At the r2SCAN+rVV10 level, C13H12CuN2O8 [P-1, #2] shows a first-neighbor distance r(H–O) of 0.97 angstrom, a first-neighbor distance r(H–C) of 1.08 angstrom, a first-neighbor distance r(C–O) of 1.22 angstrom, a first-neighbor distance r(N–C) of 1.33 angstrom, a d_NN(C–C) of 1.38 angstrom and a first-neighbor distance r(N–Cu) of 1.89 angstrom.

According to r²SCAN, SnGaZn11 [C2/m, #12] has an average volume of zinc atoms by Bader partitioning of 15.1 Å³, an average volume of gallium atoms by Bader partitioning of 16.5 Å³ and an average volume of tin atoms by Bader partitioning of 24.1 Å³.

At the r²SCAN level, Zr2HfY3N6 [C2/m, #12] shows a first-neighbor distance r(Hf–N) of 2.27 angstrom, a first-neighbor distance r(Zr–N) of 2.30 angstrom and a first-neighbor distance r(Y–N) of 2.41 angstrom.

According to r²SCAN, Pt14RhMn [Amm2, #38] has a Mn 3d partial density of states at the Fermi level per eV per Mn atom of 0.26, a Rh 4d partial density of states at the Fermi level per eV per Rh atom of 1.86 and a Pt 5d partial density of states at the Fermi level per eV per Pt atom of 1.49.

According to r²SCAN, GaCo2Nb2 [Immm, #71] has a mean net atomic charge of Nb from Bader analysis of 1.05 e, a mean net atomic charge of Co from Bader analysis of -0.95 e and a mean net atomic charge of Ga from Bader analysis of -0.19 e.

At the r²SCAN level, Ir2Ni15Sc2 [R-3m, #166] shows a ρλ along the worst axis of 15.7 ×10⁻¹⁶ Ω m² and a transport spin polarization of 48 %.

According to r2SCAN+rVV10, AlAg2GeSe4 [I-4, #82] has a volume dependence of the magnetic moment, ∂ln m/∂ln V of 1.96 and a bulk modulus B of 55.3 GPa.

According to r²SCAN, NbPd6Te [P4/mmm] (remark: metallic, and in good metals electrons carry most of the heat) has a B/G of 3.62, a P-wave velocity V_P of 4.40 km/s, a transverse acoustic velocity of 1.98 km/s, a v_m of 2.23 km/s, a Debye temperature θ_D of 262 K and a κ_min of 0.73 W/m·K.

According to r²SCAN, Co5NbSc4 [P4/mmm, #123] has a ρλ along the worst axis of 86.2 ×10⁻¹⁶ Ω m².

At the r²SCAN level, In6SbO12 [R-3, #148] shows a first-neighbor distance r(Sb–O) of 1.99 angstrom and a first-neighbor distance r(In–O) of 2.10 angstrom.

At the GW (G0W0 from r2SCAN) level, AgC2S2O6F6 [P-1, #2] shows a calculated lowest direct bandgap of 2.30 eV, a quasiparticle renormalization factor Z at the VBM of 0.68 and a quasiparticle renormalization factor Z at the CBM of 0.67.

According to r²SCAN, GdSbS [P4/nmm, #129] has a calculated band gap including spin-orbit coupling of 0.00 eV.